crystal & space group & method & result \\
\hline
In$_3$Mg$_2$Na$_3$ & P$\bar{6}$2m & r²SCAN+rVV10 & energy of formation -0.15 eV per atom \\
Ga$_3$ZnSc$_4$ & Amm2 & r²SCAN & density 4.87 g/cm³; energy above competing phases 43 meV/atom; cohesive energy 3.85 eV/atom; states at Fermi level 0.67 per eV per atom \\